Calculated properties

At the r2SCAN+rVV10 level, Sr₂BiGaTe₅ [Cmc2₁] shows an average Bader charge of Sr of 1.50 e, an average Bader charge of Bi of 0.84 e, an average Bader charge of Ga of 0.66 e and an average Bader charge of Te of -0.90 e. At the r2SCAN meta-GGA level, Y2MoO6 [P42/mnm] shows an average Bader charge of Y of 2.27 e, an average Bader charge of Mo of 2.93 e and an average Bader charge of O of -1.25 e. According to r2SCAN meta-GGA, Er₂Ru₃Si₅ [Ibam] has an average Bader charge of Er of 1.66 e, an average Bader charge of Ru of -1.20 e and an average Bader charge of Si of 0.06 e. At the r2SCAN+U level, ZnMn2(PO4)2 [C2/c] shows an average Bader charge of Zn of 1.45 e, an average Bader charge of Mn of 1.58 e, an average Bader charge of P of 3.87 e and an average Bader charge of O of -1.54 e. At the r2SCAN meta-GGA level, Ti₃VIn₂N₂ [P3m1] shows an average Bader charge of Ti of 1.41 e, an average Bader charge of V of 1.15 e, an average Bader charge of In of -0.80 e and an average Bader charge of N of -1.90 e. According to r2SCAN meta-GGA, Zr₂NiBi [P2₁/m] has an average Bader charge of Zr of 1.38 e, an average Bader charge of Ni of -1.53 e and an average Bader charge of Bi of -1.23 e. At the r2SCAN meta-GGA level, GdB₄ (gadolinium tetraboride) [P4/mbm] shows an average Bader charge of Gd of 1.66 e and an average Bader charge of B of -0.42 e. At the r2SCAN+U level, NiSbBO₅ [C2/c] shows an average Bader charge of Ni of 1.37 e, an average Bader charge of Sb of 3.15 e, an average Bader charge of B of 2.43 e and an average Bader charge of O of -1.39 e. According to r2SCAN+rVV10, C₃₀H₃₅N₃O₄ [P1] has an average Bader charge of C of 0.18 e, an average Bader charge of H of 0.08 e, an average Bader charge of O of -1.16 e and an average Bader charge of N of -1.25 e. At the r2SCAN meta-GGA level, Ti₅Ru₄Cu [P4/mmm] shows an average Bader charge of Ti of 1.41 e, an average Bader charge of Ru of -1.48 e and an average Bader charge of Cu of -1.13 e. According to r2SCAN meta-GGA, K₃LuIr₂O₉ [P6₃/mmc] has an average Bader charge of K of 0.87 e, an average Bader charge of Lu of 2.24 e, an average Bader charge of Ir of 2.24 e and an average Bader charge of O of -1.04 e. At the r2SCAN meta-GGA level, NaRh₂GeAs [I4mm] shows an average Bader charge of Na of 0.84 e, an average Bader charge of Rh of -0.40 e, an average Bader charge of Ge of 0.17 e and an average Bader charge of As of -0.22 e. At the r2SCAN+U level, BiZnFeO₅ [P2₁/c] shows an average Bader charge of Bi of 2.59 e, an average Bader charge of Zn of 1.39 e, an average Bader charge of Fe of 1.90 e and an average Bader charge of O of -1.18 e. According to r2SCAN+rVV10, C₁₀H₈BrNO₃ [P2₁] has an average Bader charge of C of 0.27 e, an average Bader charge of H of 0.11 e, an average Bader charge of O of -0.98 e, an average Bader charge of N of -0.66 e and an average Bader charge of Br of -0.01 e. According to r2SCAN meta-GGA, MgMnCu₄In₂ [P4/mmm] has an average Bader charge of Mg of 1.59 e, an average Bader charge of Mn of 0.64 e, an average Bader charge of Cu of -0.54 e and an average Bader charge of In of -0.04 e. At the r2SCAN meta-GGA level, Ba3AgAu3 [Imm2] shows an average Bader charge of Ba of 1.26 e, an average Bader charge of Ag of -0.53 e and an average Bader charge of Au of -1.08 e.